Calculated properties

## Ag₄SSe [P4mm], Pb_Ag, 1 out of 16
r²SCAN0 results
remark: doubtful: the run may have ended in a false, metastable or unconverged electronic or spin state
net spin magnetisation per cell: 0.000 μB
highest spin magnetic moment among all atomic sites: 0.000 μB

## Au₂GeBi₂ [P1̄]
DFT (PBEsol) results
mean atomic volume: 23 A^3/atom